DFT results

compound & symmetry & system & method & remark & EA [eV] \\
\hline
OsY6I10 & P-1 & (11-3) facet, terminated by 4 I (out of Y4OsI10) over Y, Y4OsI6 (out of Y4OsI10) and Y, from the bulk band edges & r2SCAN+rVV10 & - & 4.00 \\
wurtz-stannite CdAg2SiS4 & - & (110) facet, terminated by Cd over S, from the bulk band edges & HSE06 & - & 3.82 \\
Ru3LuO9 & P21/m & (010) facet, terminated by LuO2.5 (out of LuO3) over 2 O, from the bulk band edges & HSE06 & - & 4.57 \\
beta-Cu4BaS3 & - & (150) facet, terminated by a half layer of Cu over BaS3, from the bulk band edges & HSE06 & - & 3.31 \\
Ca4N2S & Cmcm & (130) facet, terminated by CaS over 2 Ca, from the bulk band edges & HSE06 & - & 1.67 \\
PdSrO3 & C2221 & (111) facet, terminated by SrO2 over Pd, from the bulk band edges & HSE06 & - & 3.83 \\
BiS2 & C2/m & (110) facet, terminated by Bi over S, from the bulk band edges & HSE06 & - & 3.66 \\
ZnSO4 & Pnma & (100) surface, ending in O over S and 3 O, from the bulk band edges & r2SCAN & - & 5.13 \\
SrAg2NiF6 & P21/c & (001) surface, ending in F over 2 Ag, from the bulk band edges & HSE06 & - & 3.47 \\
Fe2GdBaO5 & Pmma & (001) facet, terminated by a half layer of Ba2O2 over Fe, from the bulk band edges & r2SCAN+U & - & 0.63 \\
Mn2VO7P & Cm & (010) facet, terminated by Mn over O, from the bulk band edges & r2SCAN+U & - & 3.96 \\
Sr5Mo2N7 & P-1 & (001) surface, ending in Mo over N, from the bulk band edges & r2SCAN & - & 2.15 \\
Sn3BaO4 & P-62c & (10-10) facet, terminated by Sn over BaO, from the bulk band edges & HSE06 & - & 2.24 \\
orthorhombic Ca2Si & Pnma & (100) facet, terminated by Ca over Ca, from the bulk band edges & HSE06 & - & 1.73 \\
ordered ZnSn0.5Ge0.5N2 & I-4 & (110) facet, terminated by N over ZnSn, from the bulk band edges & r2SCAN & - & 4.59 \\
Zr2Ni2InSb & I-42d & (101) surface, ending in Ni over ZrSb, from the bulk band edges & r2SCAN & - & 3.65 \\
Ga2Ba4O7 & P21/c & (010) facet, terminated by Ba over Ba2O, from the bulk band edges & HSE06 & - & -0.46 \\
Na3YC3O9 & Ama2 & (010) facet, terminated by 2 O over 2 O and 2 O, from the bulk band edges & r2SCAN & - & 1.56 \\
TaCoSr2O6 & Fm-3m & (111) facet, terminated by a half layer of Co over SrO3, from the bulk band edges & HSE06 & - & 1.91 \\
Sn2HfBa3O9 & P-3m1 & (01-12) facet, terminated by a half layer of O over BaSnO, 2 O and BaHfO, from the bulk band edges & HSE06 & - & 2.38 \\
BiGeTe3 & P-31m & (0001) surface, ending in 3 Te over Ge, from the bulk band edges & r2SCAN+rVV10 & - & 4.50 \\
LaIr3Si7 & R-3c & (11-23) surface, ending in Si over Si and 2 Si, from the bulk band edges & HSE06 & - & 3.88 \\
Bi2WO6 & C2/m & (20-1) surface, ending in 2 O over O, from the bulk band edges & HSE06 & - & 4.11 \\
ZnMg2N2 & I4/mmm & (110) facet, terminated by ZnMg2N2 over ZnMg2N2, from the bulk band edges & HSE06 & - & 3.39 \\
K3SbSe3 & P213 & (100) surface, ending in Se over 2 K, from the bulk band edges & HSE06 & - & 1.57 \\
InBiSr2Se5 & Cmc21 & (100) facet, terminated by InBiSr2Se5 over InBiSr2Se5, from the bulk band edges & HSE06 & - & 3.43 \\
MgH2Se2O8 & P21/c & (011) facet, terminated by O (out of HO) over a half layer of O, Se, H, H (out of HO) and 2 O, from the bulk band edges & HSE06 & - & 4.18 \\
IrLa2SrO6 & P21/c & (010) facet, terminated by O over O and LaO, from the bulk band edges & r2SCAN & - & 3.16 \\
CdBeS2 & Pmc21 & (100) surface, ending in BeS over CdS, from the bulk band edges & HSE06 & - & 3.52 \\
DyNaSe2 & R-3m & (10-14) facet, terminated by DyNaSe2 over DyNaSe2, from the bulk band edges & r2SCAN+rVV10 & 4f levels left out & 3.10 \\
SnO5S & C2/c & (010) facet, terminated by 2 O over S, 2 O, O and 2 Sn, from the bulk band edges & HSE06 & - & 7.21 \\
CoBaF4 & Cc & (010) facet, terminated by F over F and Ba, from the bulk band edges & r2SCAN+U & - & 2.45 \\